{"compound": "Hf2Co2Ir", "space_group": "P4/mbm", "method": "r²SCAN + spin-orbit coupling", "orbital moments (spins along c, Co) [μB]": 0.052}
{"compound": "orthorhombic CsPaIrO6", "space_group": "Imma", "system": "193Ir Mössbauer parameters", "method": "DFT-r2SCAN", "quadrupole splitting (Ir) [mm/s]": 1.85, "field gradient Vzz (Ir) [×10²¹ V/m²]": 11.9, "field gradient's asymmetry (Ir)": 0.20}